Simulation summary

Q: What does HSE06+D3(BJ) give for an O vacancy near the interface of amorphous Al2O3 on monolayer MoS2 (2.6 Å into the amorphous Al2O3 from interface 2, at a site bonded to 3 Al) (remark: one site in one model; a nearby site is lower; a lower state of another sort isn't counted; not converged with the cell's size; a lower structure may be missing; this method missed its lab check)?
A: The +2/+1 transition energy above the valence-band top of single-layer MoS2 is 1.74 eV, the trap depth ε(+2/+1) below the monolayer MoS2 CBM is 0.38 eV, the (+2/+1) charge transition level above the VBM of amorphous Al2O3 is 2.76 eV and the separation between the amorphous Al2O3 conduction-band edge and the +2/+1 trap level, EC − Et is 2.68 eV.